First-principles data

Calculations on Be5W2N6 (P3m1) with PBE yield a ΔE_f of -0.86 eV/atom.